RuAu$_3$P$_3$ in P2$_1$/c | r2SCAN+rVV10 | ΔE$_f$ -0.27 eV atom⁻¹
NiCu$_4$P$_2$ in Cmcm | r2SCAN+rVV10 | ΔE$_f$ -0.15 eV atom⁻¹
Ti4As3 in I-43d | r2SCAN meta-GGA | ΔE$_f$ -0.99 eV atom⁻¹
L21 Ru$_2$MnGa | r2SCAN meta-GGA | ΔE$_f$ -0.34 eV atom⁻¹